## AlCuRh2 [P4/mmm, No. 123]
LDA results
electronic DOS in a window of about ±0.2 eV centered on the Fermi energy: 0.974 states/eV per atom
average vF: 2.812 10⁵ m/s

## Nb2TiSi2C5 [R3m, No. 160], on the lattice of HfNb2Si2C5
r2SCAN+SOC results
electronic DOS in a window of about ±0.2 eV centered on the Fermi energy: 0.376 states/eV per atom